First-principles data

Si2CN4 in Aea2, Re on C's site by r2SCAN -> Bader charge of the Re atom (defect charge +3) 2.36 e, Bader charge of the Re atom (defect charge +2) 2.10 e, Bader charge of the Re atom (defect charge +1) 1.71 e, Bader charge of the Re atom (defect charge 0) 1.81 e, Bader charge of the Re atom (defect charge -1) 1.69 e, Bader charge of the Re atom (defect charge -2) 1.87 e